DFT results

## Mg3Gd (Fm-3m), point defect Ca_Gd, site fraction 1/8
MS0 results
remark: not the ground state; doubtful
near-Fermi-level density of states (DOS, window half-width ≈ 0.4 eV): 0.432 states/eV per atom
spin polarisation near the Fermi level: 2.92 %
total spin magnetic moment of the cell: 36.94 μB
highest spin magnetic moment among all atomic sites: 7.244 μB

## Ca2Pd3Sb (P63/mmc), (10-10) slab, t_film = 9.7 Å
PBEsol results
electron work function: 3.01 eV